Au (R-3m) / r²SCAN / K_0: 153 GPa; vs observed: Au (phase not stated): bulk modulus 167 GPa (300 K, isothermal, from equation-of-state fit)
Cu2BeGeS4 (I-42m) / r²SCAN / K_0: 89 GPa
ordered W0.5Mo0.5Rh (Pmm2) / r²SCAN / K_0: 300 GPa
Ti3TeS8 (R-3m) / r²SCAN+rVV10 / K_0: 38 GPa
Al2Ti5N3 (R-3m) / r²SCAN / K_0: 182 GPa
Rb2Ga2Sb2O7 (P-3m1) / r²SCAN / K_0: 48 GPa
Y4Bi3P (Cmmm) / r²SCAN+rVV10 / K_0: 67 GPa
α-KAlH4 / r²SCAN / K_0: 13 GPa
YFe4Si (Cmmm) / r²SCAN / K_0: 128 GPa
NbPd3In2 (P4/mmm) / r²SCAN / K_0: 154 GPa
C11H9ClN2 (P-1) / r²SCAN+rVV10 / K_0: 12 GPa
Er3Ir3Ga8 (Immm) / r²SCAN / K_0: 113 GPa
BaYAgTe3 (P21/m) / r²SCAN+rVV10 / K_0: 37 GPa
Sc3Rh2In (P4/mmm) / r²SCAN / K_0: 106 GPa
ErNiBC (P4/nmm) / r²SCAN / K_0: 176 GPa
AgPdO(PO4) (P-1) / r²SCAN / K_0: 103 GPa
ScGaF6 (Fm-3m) / r²SCAN / K_0: 112 GPa
W2Co9Ni (P4/mmm) / r²SCAN / K_0: 258 GPa
Sr2CaSn6 (C2/m) / r²SCAN / K_0: 38 GPa
Pt5GaP (P4/mmm) / r²SCAN / K_0: 237 GPa
Hg2CdSe2S (Cmc21) / r²SCAN+rVV10 / K_0: 56 GPa
Na3Ca3AlSb4 (P6_3mc) / r²SCAN+rVV10 / K_0: 34 GPa
CdTlSb (Pnma) / r²SCAN+rVV10 / K_0: 42 GPa
Ge4Se9 (Pca2_1) / r²SCAN+rVV10 / K_0: 14 GPa